{"formula": "SiO* on Al/Sc-terminated Al3Sc(111)", "xc": "rev-vdW-DF2", "ΔZPE_ads [eV]": 0.02, "net QTAIM charge on the adsorbate [e]": -1.87, "Δφ on adsorption at 1.16 nm² per adsorbate [eV]": 0.06, "top harmonic vibrational frequency of the adsorbed species [cm^-1]": 426}
{"formula": "diamond (C)", "case": "complex of a monovacancy and a monovacancy, charge 0, spin 1, about C2 symmetry, nucleus: C with 4 C at 1.53 to 1.55 Å, 2.43 Å from the atom with the most spin, mean of 6 alike", "xc": "DD-PBE0 on HSE06 geometries", "remark": "the ground state is unsure; may be spin-contaminated", "¹³C Fermi contact term a [MHz]": 13.3, "axial component b of the carbon-13 hyperfine tensor (A∥ = a + 2b) [MHz]": 2.02, "spin density integrated over the atom's Voronoi cell [electrons]": 0.030}
{"formula": "a free-standing (111) film of 6 cation layers cut from monoclinic (P21/c) Hf0.5Zr0.5O2", "case": "Hf and Zr in alternate planes, bare", "xc": "r2SCAN+rVV10", "remark": "this method missed its lab check", "cation interlayer relaxation Δd_1,2 vs. bulk (counted from the surface inward, top and bottom averaged) [%]": -0.2, "cation interlayer relaxation Δd_2,3 vs. bulk (counted from the surface inward, top and bottom averaged) [%]": 0.2, "cation interlayer relaxation Δd_3,4 vs. bulk (counted from the surface inward, top and bottom averaged) [%]": 0.2}
{"formula": "isolated slab with 8 metal-atom layers built from bulk ferroelectric Pca21 ZrO2 in the (101) orientation", "case": "polar axis c, at +3% biaxial strain, bare", "xc": "LDA on r2SCAN+rVV10 geometries", "remark": "not checked against measurements; includes the effect of the field from its faces' net charge; it may have no barrier to the lower form; only metastable", "surface excess energy per unit area, averaged over both sides and referenced to the equally strained crystal [J m⁻²]": 1.691, "ΔE vs. unstrained bulk m-phase (P21/c) [meV per cation]": 658.9}
{"formula": "[Al(C3H2O4)(OH)(H2O)3](aq)", "case": "octahedral, singlet, ligand bound by 2 carboxyl O; ligand, in any protonation state: malonate", "xc": "ωB97M-V/SMD//B3LYP-D4 with no outer waters", "IAO charge on Al [e]": 1.46, "intrinsic atomic orbital charge on the malonate ligand [e]": -1.41, "IAO group charge averaged over the water ligands [e]": 0.19, "intrinsic atomic orbital (IAO) charge of the hydroxo ligand [e]": -0.63, "intrinsic atomic orbital (IAO) charge of the most positive hydrogen [e]": 0.443}
{"formula": "alpha-quartz SiO2", "case": "complex of a C-on-Si substitution and the O self-interstitial, in its lowest form at each charge", "xc": "DD-r2SCAN", "remark": "not checked against measurements", "donor level (+1/0) above E_v [eV]": 3.47, "pressure derivative of the (+1/0) level position above the valence-band maximum [meV/GPa]": 1, "pressure coefficient of E_C − ε(+1/0) [meV/GPa]": 128}
{"formula": "a-InGaZnO (In:Ga:Zn = 2:2:1)", "case": "O atom (of a hydroxyl; neighbours Ga at 1.87 Å (which has 4 O), In at 2.21 Å (5 O); H at 0.978 Å; 0.98 Å from the defect) at interstitial H (charge -1; as a hydroxyl; nearest metals Ga at 2.5 Å, In at 2.7 Å, Ga at 3.2 Å, In at 3.2 Å and Ga at 3.5 Å)", "xc": "LAK ΔSCF on r2SCAN geometries", "remark": "a learned potential made the glass; it may ionize in a larger cell; metals trap two of the electrons, and in HSE06 such forms are almost never as stable as charge +1; includes a lasting rearrangement of the glass; without the cell's charged background, about 0.2 eV higher per unit of positive charge", "core-electron binding energy shift ΔCEBE of O 1s from the O mean in the defect-free film [eV]": 1.68}
{"formula": "beta-Ga2O3", "sg": "#12", "case": "Co-on-Ga substitution, charge -1, spin 3/2, on the Ga site with 6 O at a mean 2.00 Å, about Cs symmetry, nucleus: Co with 6 O at 2.00 to 2.18 Å, part of the defect and with the most spin", "xc": "DFT-HSE06", "remark": "not checked against measurements", "cobalt-59 electric quadrupole coupling constant eQV_zz/h [MHz]": -103, "asymmetry parameter of the electric-field-gradient (EFG) tensor": 0.65}
{"formula": "clean NiSi(010) (Pnma setting, b the shortest axis)", "case": "surface Si atom (bonded to 4 Ni and Si, and to C of the adsorbate; 0.2 Å above the adsorbate-free surface's top heavy atom; one of 2 alike) beside intact adsorbed C2H2, coverage 0.89 per nm²", "xc": "r2SCAN+rVV10", "remark": "the thin slab distorts; the surface is metastable, as it has a lower form", "shortest Si–Ni bond length [Å]": 2.30, "d_max(Si–Ni) [Å]": 2.46, "bonded Si–Si distance [Å]": 2.48, "Si–C bond length to the adsorbate [Å]": 1.89}
{"formula": "H–Si(100)(2×1) with one Si–H bond per dimer atom", "case": "band of the symmetric Si-Cl stretch of Cl bonded to Si (mixed with the Si-Si stretch of Si bonded to C, two Cl and Si; one mode per cell) at the reacting site after the step Si-H* + Si(nPr)Cl3 → Si-Si(nPr)Cl2* + HCl, 1.2 nm² cell", "xc": "DFT-PBEsol", "remark": "the product may have lower forms", "average interatomic distance in the bonds that stretch [Å]": 2.077}
{"formula": "Cu monomer on Cu(111)", "xc": "r2SCAN+rVV10", "remark": "this method missed its lab check on metal adatoms", "E_ads (vs. isolated atom, negative = bound) [eV]": -3.188}
{"formula": "low-density a-InGaZnO4 model with ρ = 5.53 g·cm⁻³", "case": "O atom (bonded to 2 In and 1 Ga; 3.01 Å from the defect) at an O vacancy holding one H (charge -1; as H on metal; the missing O was bonded to 2 In, 1 Ga and 1 Zn; nearest metals Zn at 1.6 Å, In at 2.0 Å, In at 2.7 Å, Ga at 3.3 Å and Zn at 3.4 Å)", "xc": "DFT-r2SCAN", "remark": "such values missed their lab check; a learned potential made the glass; metals trap two of the electrons, and in HSE06 such forms are almost never as stable as charge +1; includes a lasting rearrangement of the glass", "¹⁷O quadrupolar coupling constant C_Q [MHz]": 4.03, "EFG tensor asymmetry": 0.73}
{"formula": "RhH(CO)2* → Rh(CO)2* + H* on Al/Rh-terminated RhAl(110)", "xc": "harmonic transition-state theory on r2SCAN+rVV10//rev-vdW-DF2", "remark": "the same calculation in rev-vdW-DF2 missed its lab check on barriers", "log10 of the forward rate coefficient in s⁻¹ at 200 °C": 11.8, "log10 of the forward rate coefficient in s⁻¹ at 300 °C": 12.1, "log10 of the forward rate coefficient in s⁻¹ at 400 °C": 12.3, "log10(k_rev/s⁻¹) at 300 °C, per site at unit coverages": 7.9}
{"formula": "CC(C)NH2(ads) → CCNH2(ads) + C(ads) on Co(0001)", "xc": "r2SCAN+rVV10//rev-vdW-DF2", "remark": "not checked against measurements", "reaction energy for separately adsorbed reactants and products [eV]": 0.55}
{"formula": "gaseous Hf(CF3)Cl3", "xc": "PBE0-D3(BJ)", "Hf-C bond distance, center to ligand [Å]": 2.272, "Hf-Cl bond distance, center to ligand [Å]": 2.295, "IAO partial charge of the central Hf atom [e]": 1.25, "net atomic charge of the central hafnium atom by Bader partitioning [e]": 2.39}
{"formula": "gaseous InBr3(C2H4)⁺", "case": "doublet, cation of: tribromo(ethylene)indium", "xc": "ωB97X-D3(BJ)", "net atomic charge of indium in the Hirshfeld scheme [e]": 0.59, "Hirshfeld q_min(Br) [e]": -0.08, "most positive Hirshfeld charge on a single Br atom [e]": 0.07, "Hirshfeld charge on the C2H4 ligand [e]": 0.35, "Hirshfeld spin on In": 0.01, "minimum stockholder (Hirshfeld) spin population at an individual Br atom": 0.00}
{"formula": "aqueous conversion of [Sc(C2H6O7P2)(H2O)5]⁺ (capped trigonal prismatic, singlet, ligand bound by 2 phosphoryl O, protonated at alcohol O and phosphoryl O ×2) to [Sc(C2H6O7P2)(H2O)4]⁺ (octahedral, singlet, ligand bound by 2 phosphoryl O, protonated at alcohol O and phosphoryl O ×2)", "case": "balanced by liquid water; ligand, in any protonation state: 1-hydroxyethane-1,1-diphosphonate", "xc": "LC-ωPBE-D3(BJ)/SMD//B3LYP-D4 with no outer waters", "remark": "not checked against measurements", "ΔG° at 25 °C [kJ mol⁻¹]": -8.3}
{"formula": "TaF5(C2H4) → TaF4(C2H4) + F (gas phase)", "xc": "ωB97M-V//ωB97X-D3(BJ)", "remark": "not checked against measurements", "bond dissociation energy at 0 K [eV]": 5.72}
{"formula": "amorphous ternary oxide containing indium and zinc in a mole ratio of 1 to 2", "case": "Zn atom (neighbours O at 1.93, 1.99 and 2.02 Å; nearest metal In at 2.80 Å; 1.91 Å from the defect) at an O vacancy (charge +1; the missing O was bonded to 4 Zn; nearest metals Zn at 1.9 Å, Zn at 1.9 Å, Zn at 2.0 Å, Zn at 2.4 Å and Zn at 3.4 Å)", "xc": "LAK on r2SCAN geometries", "remark": "a learned potential made the glass; it may ionize in a larger cell; this form is never the stable one in HSE06", "integrated s spin density within the atom's PAW sphere [electrons]": 0.023, "on-site p spin magnetisation within the PAW radius [electrons]": 0.023, "d-projected spin population within the atomic PAW sphere [electrons]": 0.007}
{"formula": "the reaction Mo(NH3)(PF3)* → Mo(NH2)(PF3)* + H* on Mo/N-terminated β-Mo2N(001)", "xc": "rev-vdW-DF2", "remark": "this method missed its lab check", "E_a from the adsorbed reactant [eV]": 0.71}
{"formula": "amorphous Al2O3 film on amorphous InGa3Zn2O8", "case": "O atom (bonded to 3 Al at 1.80 to 1.89 Å; 4.8 Å into the amorphous Al2O3 from the interface) in a stack", "xc": "r2SCAN ΔSCF on HSE06 geometries", "remark": "atoms' shifts narrowly missed their lab check; one small model of the interface; includes this model's interface dipole", "ΔE_B(O 1s) referenced to the average line position inside the a-InGa3Zn2O8 layer [eV]": -0.36}
{"formula": "L12 Mg3In", "sg": "#221", "case": "r2SCAN structure", "xc": "HSE06 + Boltzmann transport with a constant mean free path", "remark": "the same calculation in r2SCAN missed its lab check; the mean Hall coefficient's sign depends on the scattering that is assumed", "low-field ordinary Hall constant at 295 K (positive if hole-like) [×10⁻¹⁰ m³/C]": 0.078}
{"formula": "amorphous In-Ga oxide (In:Ga = 1:1)", "case": "In atom (bonded to 5 O; 3.05 Å from the defect) at an O vacancy (charge 0; the missing O was bonded to 3 Ga; nearest metals Ga at 1.5 Å, Ga at 1.7 Å, Ga at 2.5 Å, In at 3.0 Å and Ga at 3.3 Å)", "xc": "DFT-r2SCAN", "remark": "not checked against measurements; a learned potential made the glass; with the core hole its sign may differ", "initial-state In 1s core-level shift (CLS) from the mean In binding energy in the defect-free film [eV]": -0.07, "initial-state In 1s core-level binding energy shift relative to the same atom in the defect-free structure [eV]": 0.24}
{"formula": "wz-GaN:Mg,Si with 8.33% Mg and 8.33% Si as percentages of all cation sites", "case": "(0001) film at -2% biaxial strain, one quasi-random Ga40Mg4Si4N48 cell, single domain", "xc": "r2SCAN+rVV10", "remark": "not checked against measurements", "elastic stiffness constant C11 [GPa]": 388, "elastic stiffness constant C12 [GPa]": 163, "elastic stiffness constant C13 [GPa]": 106, "elastic stiffness constant C33 [GPa]": 425, "elastic stiffness constant C44 [GPa]": 90}
{"formula": "clean Ru(0001) surface", "case": "reaction [C4H9S]* + Hf(OiPr)4 → OiPr* + [C4H9S]Hf(OiPr)3 (Hf(OiPr)4 = tetraisopropoxohafnium) at a full inhibitor layer of butanethiol (bound by BuSH → C4H9S* + ½ H2; 5.7 per nm²), less one molecule per cell,, 1.57 nm² cell", "xc": "optB88-vdW//r2SCAN+rVV10", "remark": "not checked against measurements; a structure isn't fully relaxed; from a constrained structure, not a true saddle", "ΔE_TS (vs. separated reactants) [eV]": 3.67, "activation barrier from the adsorbed state [eV]": 5.05}
{"formula": "rock-salt ZrP", "xc": "PBEsol + Boltzmann transport with electron-phonon scattering", "remark": "the same calculation in r2SCAN missed its lab check", "phonon contribution to the electrical resistivity at 295 K [μΩ-cm]": 22.9, "phonon-limited electron mean free path at 295 K, calculated as ρλ divided by the phonon-limited resistivity [nm]": 4.12}
{"formula": "(2×2) phase of fcc-site O on Ir(111) at 1/4 ML coverage", "case": "N atom (bonded to 3 F, and to Ir of the surface) of intact adsorbed NF3, coverage 0.98 per nm²", "xc": "RPBE ΔSCF on r2SCAN+rVV10 geometries", "remark": "its lab check passed, but had no case like this; at best metastable, as a reacted form is lower", "N 1s binding energy (referenced to the Fermi level, calibrated to one measured line) [eV]": 404.93}
{"formula": "a-InGaZnO (In:Ga:Zn = 5:1:3)", "case": "O atom (bonded to 3 In and 1 Zn; 2.62 Å from the defect) at an O vacancy (charge 0; the missing O was bonded to 2 In, 1 Ga and 1 Zn; nearest metals Ga at 1.7 Å, Zn at 1.7 Å, In at 2.5 Å, In at 3.0 Å and Ga at 3.5 Å)", "xc": "DFT-r2SCAN", "remark": "not checked against measurements; a learned potential made the glass; with the core hole its sign may differ", "initial-state O 1s core-level shift (CLS) from the mean O binding energy in the defect-free film [eV]": 0.33, "initial-state O 1s core-level binding energy shift relative to the same atom in the defect-free structure [eV]": 0.10}
{"formula": "Pca2₁ ZrO2 with La on 6.25% and Nb on 6.25% of the cation sites", "case": "stress-free, one quasi-random Zr28La2Nb2O64 cell, single domain, axis 1 the long one and 3 along the polarization as counted from fluorite", "xc": "DFT-r2SCAN", "remark": "not checked against measurements", "piezoelectric tensor component d33 [pm/V]": -2.7, "piezoelectric tensor component d31 [pm/V]": -6.6, "piezoelectric tensor component d32 [pm/V]": -2.5, "piezoelectric tensor component d15 [pm/V]": -5.0, "piezoelectric tensor component d24 [pm/V]": 10.2, "substrate-clamped piezoelectric response d33,f along c [pm/V]": -5.20}
{"formula": "NbC", "sg": "Fm-3m", "case": "Co migration by the vacancy mechanism, on Nb's site, paired with a vacancy of Nb", "xc": "PBEsol on r2SCAN geometries", "remark": "not checked against measurements; the ideal crystal is unstable in this method", "impurity–vacancy binding energy (positive if attractive) [eV]": 0.01}
{"formula": "tetragonal TiAlN2", "sg": "#141", "case": "hydrogen trapped by the nitrogen vacancy, H next to 3 Ti and 3 Al", "xc": "DFT-r2SCAN", "energy quantum of the softest of the three localised hydrogen vibrations with the host held fixed [meV]": 82, "ħω_2 of H in the frozen host (ω_1 ≤ ω_2 ≤ ω_3) [meV]": 93, "highest of the three localised-mode energies of hydrogen (frozen host) [meV]": 148}
{"formula": "wz-AlN:Ca,Si with 8.33% Ca and 8.33% Si as percentages of all cation sites", "case": "stress-free, one quasi-random Al40Ca4Si4N48 cell, single domain", "xc": "DFT-PBEsol", "remark": "not checked against measurements", "elastic stiffness constant C11 [GPa]": 331, "elastic stiffness constant C12 [GPa]": 128, "elastic stiffness constant C13 [GPa]": 109, "elastic stiffness constant C33 [GPa]": 307, "elastic stiffness constant C44 [GPa]": 95}